compound  space group  case  measured  method  magnetic moment [μB/atom]
PbCuPt₂O₆  Cmmm  -  -  r²SCAN  0.07
MnPtSn  F4̄3m  lattice parameters set to UPtSn values  unstrained MnPtSn (F-43m): saturation moment per atom 1.17 μB (ground state)  DFT-LDA  1.34